Computed values

crystal  functional  remark  result
single Ga atom on free-standing monolayer 1H-WS2 with a V_WS3 vacancy complex (one W and three neighbouring S, cut from the upper face)  rev-vdW-DF2 on r2SCAN+rVV10 geometries  not checked against measurements; a trap on the path costs more to leave; from below, a trap on the path costs more to leave; leaving the opening costs more  ΔE‡ for downward passage through the sheet, relative to the landing site on the upper face 0.51 eV; through-layer migration barrier for an atom landing on the lower face, relative to its landing site 0.48 eV
Ti single atom on suspended monolayer h-BN with a single V_N defect  r2SCAN+rVV10  not checked against measurements; a trap on the path costs more to leave  ΔE‡ for downward passage through the sheet, relative to the landing site on the upper face 1.81 eV; through-layer migration barrier for an atom landing on the lower face, relative to its landing site 1.81 eV
single Re atom on freestanding pristine monolayer WS2 in the 1H phase  RPBE on r2SCAN+rVV10 geometries  not checked against measurements; a trap on the path costs more to leave; assumes that the spin changes freely  penetration barrier through the sheet from the landing site 2.61 eV
Ni adatom on free-standing single-layer 1T-PtSe2 with a V_Pt monovacancy  rev-vdW-DF2 on r2SCAN+rVV10 geometries  not checked against measurements; a trap on the path costs more to leave; from below, a trap on the path costs more to leave  ΔE‡ for downward passage through the sheet, relative to the landing site on the upper face 0.88 eV; through-layer migration barrier for an atom landing on the lower face, relative to its landing site 0.92 eV
single Ga atom on freestanding 1H-MoSe2 monolayer with one Se vacancy in the top Se layer  rev-vdW-DF2 on r2SCAN+rVV10 geometries  not checked against measurements; assumes that the spin changes freely  ΔE‡ for downward passage through the sheet, relative to the landing site on the upper face 3.64 eV; through-layer migration barrier for an atom landing on the lower face, relative to its landing site 3.15 eV
single In atom on freestanding pristine monolayer SnS2 in the 1T phase  rev-vdW-DF2 on r2SCAN+rVV10 geometries  not checked against measurements; may not be converged  penetration barrier through the sheet from the landing site 3.23 eV; through-sheet diffusion barrier from the deepest site 3.26 eV
lone molybdenum atom on a free-standing one-layer 1T-PtS2 membrane with two S vacancies, one in each face and as near each other as possible  rev-vdW-DF2 on r2SCAN+rVV10 geometries  not checked against measurements; the empty opening is metastable; a trap on the path costs more to leave; assumes that the spin changes freely; leaving the opening costs more  penetration barrier through the sheet from the landing site 0.85 eV
Zn single atom + 2 V_Se2 (adjacent columns) in free-standing 1H-WSe2 monolayer  r2SCAN+rVV10  not checked against measurements  penetration barrier through the sheet from the landing site 1.06 eV
one H atom on free-standing monolayer h-BN with a four-atom hole (one N and its three neighbours) whose 6 rim atoms are replaced by O  r2SCAN+rVV10  r2SCAN+rVV10 missed the one such barrier measured  penetration barrier through the sheet from the landing site 0.11 eV; E(TS) − E(sheet) − E(free atom) for passage through the sheet 0.03 eV; energy relative to ½ H2 (at the transition state for passing through) 2.36 eV; energy relative to an adatom on the pristine sheet (at the transition state for passing through) 0.10 eV
one Mo atom on a free-standing 1H-WSe2 sheet missing one complete WSe_6 trigonal prism  RPBE on r2SCAN+rVV10 geometries  not checked against measurements; the empty opening is metastable; leaving the opening costs more  penetration barrier through the sheet from the landing site 0.66 eV
individual Pt atom on a free-standing 1H-MoSe2 membrane with a single-atom Mo vacancy  HSE06+rVV10 on r2SCAN+rVV10 geometries  not checked against measurements; leaving the opening costs more  penetration barrier through the sheet from the landing site 0.21 eV
single Pt atom on freestanding 1H-TaS2 monolayer with one S vacancy in the top S layer  RPBE on rev-vdW-DF2 geometries  not checked against measurements; from below, a trap on the path costs more to leave  ΔE‡ for downward passage through the sheet, relative to the landing site on the upper face 2.87 eV; through-layer migration barrier for an atom landing on the lower face, relative to its landing site 1.13 eV